Compound, Case, Functional, Remark, ¹¹⁵In quadrupolar coupling constant C_Q [MHz], η (EFG)
amorphous InGaZnO4 of low density (5.24 g/cm³), "In atom (with a share of the trapped electrons; neighbours O at 2.03, 2.14, 2.29 and 2.37 Å; nearest metal In at 2.76 Å; 2.09 Å from the defect) at an O vacancy (charge 0; the missing O was bonded to 2 In and 2 Zn; nearest metals In at 2.1 Å, In at 2.1 Å, Zn at 2.5 Å, Zn at 2.6 Å and Ga at 3.7 Å)", HSE06 on r2SCAN geometries, "such values missed their lab check, which had only other elements; a learned potential made the glass; includes a lasting rearrangement of the glass", -345, 0.56